First-principles data

La4Ba4Sb3As (space group Amm2) | r2SCAN+SOC | formation energy: -1.08 eV/atom